Calculated properties

Q: What does GGA-PBEsol give for a neutral O vacancy in K2H2VOF5 (space group C2/c) (44-atom cell)?
A: The calculated ε(lowest unoccupied) − ε(highest occupied) is 0.022 eV.

Task: estimate the HSE result for V4O9Br (space group Cm, No. 8) (dopants close together).
Answer: calculated maximum gap around the Fermi energy 1.153 eV, calculated ε(lowest unoccupied) − ε(highest occupied) 0.755 eV, total spin moment per cell 2 μB and maximum local spin moment 0.978 μB

Task: estimate the HSE result for a neutral arsenic vacancy defect in a sheet of AsSe2 (calculated in a cell of 30 atoms) (remark: doubtful: the k-mesh, or the interpolation on it, may be too coarse).
Answer: conduction band minimum below the vacuum level 5.3 eV

Task: estimate the GGA-PBEsol result for the barium scandium titanium oxide Ba3ScTi2O9 (space group P-3m1, No. 164).
Answer: total magnetic moment per atom 0.0 Bohr magnetons per atom